| Crystal | Space group | System | Theory | Remark | Result | measured |
|---|---|---|---|---|---|---|
| Ta2AlC | R3m | (11-20) surface, 7.7 Å film | r²SCAN+D3(BJ)-ATM+SOC | - | mean density of states in a window of roughly ±0.2 eV centred on EF 0.501 states/eV per atom | - |
| Cu2ZnSiS4 | Pmn21 | Ta substituting for Cu, 12.5% Ta | HSE12 | doubtful: the cell isn't fully relaxed | computed maximum gap around the Fermi energy 1.501 eV; computed HOMO-LUMO gap 0.513 eV; net spin magnetic moment per cell 2 μ_B; largest atomic spin magnetic moment 0.853 μ_B | undoped Cu2ZnSiS4 (orthorhombic, wurtzite-derived, Pmn21): band gap = 3.25 eV |
| GdCrO3 | Pnma | Cl substituting for O (4-fold site), 1 in 24 | GGA-PBEsol | not the ground state | net spin magnetic moment per cell 79 μ_B; largest atomic spin magnetic moment 6.852 μ_B | - |
| cubic calcium fluoride | - | Ni_Ca, 1 in 8 | B3LYP | doubtful | computed maximum gap around the Fermi energy 3.927 eV | undoped CaF2 (Fm-3m): band gap = 12.1 eV (bulk) |
| In2Ga3P5(100) surface | I-4m2, No. 119 | 5.9 Å film | HSE | - | computed smallest valence-to-conduction band gap at the same k-point 1.454 eV | Ga0.6In0.4P (alloy, F-43m): band gap = 1.85 eV (approximate; 30-35 nm film made by In ion implantation of GaP(111) and annealing) |
| AuAlClBr3 | - | 2D slab | HSEsol | doubtful | conduction band minimum below the vacuum level 3.13 eV | - |
| CoPdNi3 | Cm | (010) surface, 7.6 Å film | GGA-PBEsol | - | vacuum work function 4.60 eV | - |
| Zr2Ni4ZnAl | P-3m1, No. 164 | - | DFT-LDA | - | mean density of states in a window of roughly ±0.2 eV centred on EF 0.694 states/eV per atom | - |
| Pb8S5Se3 | Pm | neutral Pb-on-S antisite (site 1 of 5), 32-atom cell, from the pure elements | r²SCAN | - | formation energy E_f 3.37 eV | - |
| In3Ga2P2Sb3 | R3m, No. 160 | - | DFT-LDA | doubtful: it includes the strain energy of another functional's geometry | formation enthalpy -0.08 eV/atom | - |
| RbO2F2 | C2/m | (100) surface, 10.0 Å film | DFT-LDA | - | vacuum work function 6.12 eV | - |
| PdNi3Se6 | R3, No. 146 | neutral Pd_i, 30-atom cell | r²SCAN+rVV10 | - | mean density of states in a window of roughly ±0.4 eV centred on EF 0.562 states/eV per atom | - |
| La5Ni2Sb | Fmmm | - | GGA-PBEsol | - | mean density of states in a window of roughly ±0.4 eV centred on EF 1.271 states/eV per atom | - |
| Ga3AlP3As | Pmm2, No. 25 | neutral Vac_As, 32-atom cell, from the pure elements | r²SCAN | - | formation energy E_f 3.74 eV | - |
| Cs2RbMnO4 | Imm2, No. 44 | - | GGA-PBEsol | - | G_Hill 11.28 GPa; E_Hill 29.23 GPa; largest atomic spin magnetic moment 1.447 μ_B; VRH Poisson's ratio 0.296; isotropic aggregate VP 2.969 km/s; polycrystalline transverse sound velocity 1.599 km/s | - |
| MgLa2VO6(11-20) surface | R-3, No. 148 | 11.1 Å film | HSE | - | average distance from each atom to its closest neighbor 1.985 Å; film thickness (nucleus to nucleus) 10.37 Å; minimum nearest-neighbour distance 1.720 Å | - |
| SrMg8Ir4 | I4/mmm, No. 139 | neutral Vac_Ir, 52-atom cell | GGA-PBEsol | doubtful: the cell's symmetry or starting geometry may have kept it from a lower structure | mean density of states in a window of roughly ±0.4 eV centred on EF 0.667 states/eV per atom | - |
| InGa3N2As2 | Cmm2, No. 35 | C_N, 1 in 8 | GGA-PBEsol | - | substitution energy 1.36 eV | - |
| orthorhombic calcium metaplumbate(001) surface | - | 11.3 Å film | PBEsol+D3(BJ) | - | conduction band minimum below the vacuum level 5.33 eV | - |
| Rb2CaZn2S4 | C2/m, No. 12 | neutral Vac_S (3-fold site), 36-atom cell | DD-RSH-CAM | - | computed maximum gap around the Fermi energy 3.417 eV; computed HOMO-LUMO gap 3.417 eV | - |
| lithium niobate (LiNbO3) | Pm, No. 6 | P_O (2-fold site), 1 in 18 | AM05 | - | net spin magnetic moment per cell 1 μ_B; largest atomic spin magnetic moment 0.661 μ_B | - |
| VCr2CoRh4 | I4/mmm, No. 139 | - | SevenNet-0 (machine-learned potential) | - | incompressibility 214 GPa | - |
| BaCa2Au2 | Cmc21 | Rb substituting for Ba, 1 in 6 | GAM | - | mean density of states in a window of roughly ±0.4 eV centred on EF 0.683 states/eV per atom | - |
| SrMg5Se5S | Cm | - | GGA-PBEsol | - | formation enthalpy -1.39 eV/atom | - |